Calculated properties

monoclinic Pd₉Ni₂MgTe₂ (C2/m) by r²SCAN (remark: the magnetic order is undecided) -> largest local moment 1.15 μ_B, magnetic polarization J 0.12 T, magnitude of the spin polarisation P at the Fermi energy 25 %